Compound	System	Method	Remark	QCC C_Q for In-115 [MHz]	ηQ
amorphous InGaZnO4 quenched at 270 K/ps	In atom (bonded to 6 O; 2.75 Å from the defect) at interstitial H (charge -1; as a hydroxyl; nearest metals Ga at 2.5 Å, Zn at 2.6 Å, Zn at 2.7 Å, In at 2.7 Å and Zn at 2.8 Å)	r2SCAN	such values missed their lab check, which had only other elements; a learned potential made the glass; it may ionize in a larger cell; metals trap two of the electrons, and in HSE06 such forms are almost never as stable as charge +1; includes a lasting rearrangement of the glass	204	0.55